We ran PBEsol on HSE06 geometries on the strontium–tungsten complex (SrHf–WHf) in monoclinic HfO₂ (charge +1, spin 1/2, about C1 symmetry, nucleus: Hf with 7 O at 1.97 to 2.56 Å, 2.08 Å from the atom with the most spin) (remark: this charge is never the stable one) and found that its net unpaired spin inside the atomic Voronoi polyhedron is -0.010 electrons.